Simulation summary

- GaVO3 (space group Pnma): r2SCAN+U modulus of elasticity in shear 92.9 GPa, elastic modulus (E) 241 GPa, transverse contraction ratio 0.30, density 5.63 g/cc, B 194 GPa, universal elastic anisotropy (A_U) 0.43